{"formula": "Li₆Au(100) surface", "sg": "Cmcm", "xc": "GGA-PBEsol", "surface energy σ [J/m2]": 0.55}
{"formula": "monoclinic K₃NaCr₂O₈(010) surface", "case": "nonmagnetic calculation", "xc": "r²SCAN", "surface energy σ [J/m2]": 0.37}
{"formula": "MnCoGe(11-20) surface", "sg": "P6₃mc", "xc": "r²SCAN", "remark": "perhaps lowered by a distortion", "surface energy σ [J/m2]": 1.57}
{"formula": "Zr4Zn2O", "sg": "C2/m", "case": "(20-1) surface", "xc": "r²SCAN", "surface energy σ [J/m2]": 1.59}
{"formula": "PdSiS₃(001) surface", "sg": "C2/m", "xc": "r²SCAN", "surface energy σ [J/m2]": 0.03}
{"formula": "BaLaCuSe₃(012) surface", "sg": "Pnma", "xc": "r²SCAN+rVV10", "surface energy σ [J/m2]": 0.68}
{"formula": "K₂SnTe₂(010) surface", "sg": "Cmc2₁", "xc": "r²SCAN+rVV10", "surface energy σ [J/m2]": 0.24}
{"formula": "Sr₃CaTi₄O₁₂(31-1) surface", "sg": "C2", "xc": "r²SCAN", "surface energy σ [J/m2]": 1.23}
{"formula": "BiScO₄(100) surface", "sg": "I4₁md", "xc": "r²SCAN", "remark": "may be polar", "surface energy σ [J/m2]": 1.24}
{"formula": "NbSe₅(010) surface", "sg": "Cmcm", "xc": "r²SCAN+rVV10", "surface energy σ [J/m2]": 0.15}
{"formula": "ScMg₂Zn(001) surface", "sg": "I4/mmm", "xc": "r²SCAN", "surface energy σ [J/m2]": 1.01}
{"formula": "Lu₃NiGa₅(21-30) surface", "sg": "P-62m", "case": "nonmagnetic calculation", "xc": "r²SCAN", "surface energy σ [J/m2]": 1.46}
{"formula": "BeGeAsP(20-1) surface", "sg": "Cc", "xc": "r²SCAN", "surface energy σ [J/m2]": 1.02}
{"formula": "Cu2ZnSiTeSe3", "sg": "Cm", "case": "(001) surface", "xc": "r²SCAN+rVV10", "surface energy σ [J/m2]": 0.52}
{"formula": "sillimanite (Al₂SiO₅)", "sg": "Pnma", "case": "(010)-oriented surface", "xc": "r²SCAN", "surface energy σ [J/m2]": 0.77}
{"formula": "Ti₆TlBi(201) surface", "sg": "Pm-3", "xc": "r²SCAN", "surface energy σ [J/m2]": 1.54}
{"formula": "Mo₃Se₄(10-11) surface", "sg": "R-3", "xc": "r²SCAN", "surface energy σ [J/m2]": 0.31}
{"formula": "YMn2Ge2", "sg": "I4/mmm", "case": "(103) surface", "xc": "r²SCAN", "surface energy σ [J/m2]": 1.01}
{"formula": "Li₂SrMg₂(0001) surface", "sg": "R-3m", "xc": "r²SCAN", "remark": "perhaps lowered by a distortion", "surface energy σ [J/m2]": 0.58}
{"formula": "Pb2ScSbO6", "sg": "C2/c", "case": "(10-1) surface", "xc": "r²SCAN", "surface energy σ [J/m2]": 0.87}
{"formula": "Nb₂CP(10-12) surface", "sg": "P6₃/mmc", "xc": "r²SCAN", "surface energy σ [J/m2]": 2.17}
{"formula": "Zr₂PbC MAX phase(10-11) surface", "xc": "r²SCAN", "surface energy σ [J/m2]": 1.63}
{"formula": "Au₂S(100) surface", "sg": "Pn-3m", "xc": "r²SCAN", "surface energy σ [J/m2]": 0.60}
{"formula": "BaMg10Ag2", "sg": "Fmmm", "case": "(113) surface", "xc": "r²SCAN", "surface energy σ [J/m2]": 0.75}
{"formula": "ferrielectric CuInP₂S₆(001) surface", "xc": "r²SCAN", "surface energy σ [J/m2]": 0.04}
{"formula": "Na₂ZrTeO₆(110) surface", "sg": "P2₁/c", "xc": "r²SCAN", "surface energy σ [J/m2]": 1.28}
{"formula": "In₄BiP₃(111) surface", "sg": "Amm2", "xc": "r²SCAN+rVV10", "surface energy σ [J/m2]": 0.70}
{"formula": "ScZr2N2", "sg": "Immm", "case": "(105) surface", "xc": "r²SCAN", "surface energy σ [J/m2]": 1.67}
{"formula": "Pd₂Ge(114) surface", "sg": "Pnma", "xc": "r²SCAN", "surface energy σ [J/m2]": 1.24}
{"formula": "Zr₄NiCu(110) surface", "sg": "I422", "case": "nonmagnetic calculation", "xc": "r²SCAN", "surface energy σ [J/m2]": 1.94}
{"formula": "Y₃VO₆(110) surface", "sg": "Cmc2₁", "xc": "r²SCAN", "surface energy σ [J/m2]": 1.04}
{"formula": "YCrGeO₅(110) surface", "sg": "Pbam", "xc": "r²SCAN+U", "surface energy σ [J/m2]": 1.68}